- Cs$_{3}$AcAs$_{2}$O$_{6}$ [P-3m1]: DFT (r2SCAN) V$_{zz}$(O) 9.23 ×10²¹ V/m², asymmetry parameter of the electric field gradient at O 0.01, unsigned quadrupole coupling constant (QCC) of O 5.71 MHz, highest nuclear quadrupole resonance frequency of oxygen 1.71 MHz
- AuNpI5 [C2/c]: r2SCAN+rVV10 electron occupation of the 5d subshell per gold atom 9.7, band center ε_5d − E$_{VBM}$ of occupied Au states -3.12 eV, electron occupation of the 6d subshell per neptunium atom 2.4, electron occupation of the 5f subshell per neptunium atom 4.0, band center ε_5f − E$_{VBM}$ of occupied Np states -1.03 eV, electron occupation of the 5p subshell per iodine atom 5.1
- Cs$_{2}$NpBr$_{4}$F$_{2}$ [C2/m]: r2SCAN+rVV10 Np magnetic moment 2.51 μ_B
- MnNi$_{4}$Al [C2/m]: DFT (r2SCAN) unscreened plasma frequency 3.60 eV, Fermi-surface rms average of v$_{F}$ 3.19 ×10⁵ m/s, figure of merit ρ$_{0λ}$ 12.9 ×10⁻¹⁶ Ω m², lowest plasma frequency ω$_{p}$ 2.49 eV, maximum plasma energy ħω_p 4.24 eV, figure of merit ρλ along the optimal transport axis 9.56 ×10⁻¹⁶ Ω m²
- C11H13F3O7 [P21]: r2SCAN+rVV10 mean net atomic charge of C from Bader analysis 0.83 e, mean net atomic charge of H from Bader analysis 0.09 e, mean net atomic charge of O from Bader analysis -1.18 e, mean net atomic charge of F from Bader analysis -0.67 e
- Ag9InAl2 [P4/mmm]: DFT (r2SCAN) electron occupation of the 3p subshell per aluminum atom 2.6, centroid of the occupied Al 3p PDOS (E$_{F}$ = 0) -3.50 eV
- Cu$_{3}$SiSeS$_{3}$ [Cm]: DFT (r2SCAN) Im ε$_{inter}$ at ħω = 3 eV 1.6, Im ε$_{inter}$ at ħω = 5 eV 8.3
- BaCa$_{2}$Ge$_{3}$O$_{9}$ [P-1]: DFT (r2SCAN) C$_{24}$ -1.0 GPa, C$_{25}$ 3.0 GPa, C$_{26}$ 3.3 GPa, C$_{34}$ -4.8 GPa, C$_{35}$ -7.0 GPa, C$_{36}$ 3.4 GPa
- HgMnF$_{2}$ [R-3m]: r2SCAN+U+rVV10 formation energy per atom -2.05 eV atom⁻¹
- C$_{9}$H$_{14}$F$_{5}$PSe [P-1]: r2SCAN+rVV10 electron density-of-states effective mass 9.0 mₑ, electron effective density of states (Nc) at 300 K 6.8e+20 cm⁻³, ΔE to next CB 0.08 eV, hole effective mass 3.9 mₑ, valence-band density-of-states effective mass 5.9 mₑ, hole effective density of states (Nv) at 300 K 3.6e+20 cm⁻³
- ScTe5 [Cmcm]: r2SCAN+rVV10 theoretical E$_{g}$^SOC 0.00 eV
- PrPdAl [P-62m]: DFT (r2SCAN) G 34.6 GPa, Young's modulus (Y) 91.7 GPa, lateral contraction ratio ν 0.33, calculated density 7.06 g/cm³, K 86.8 GPa, universal anisotropy 0.38